According to DFT-r2SCAN, Ga3Cr (I4/mmm, tetragonal) (same cell size and shape as CrAl3) has a DOS near E_F (about ±0.2 eV) of 0.313 states/eV per atom, a spin polarization around the Fermi energy of -7.29 % and a largest on-site spin moment of 2.946 μ_B.
According to DFT-HSE06, Sn2Ag2La (I4/mmm, tetragonal) has a DOS near E_F (about ±0.2 eV) of 0.198 states/eV per atom.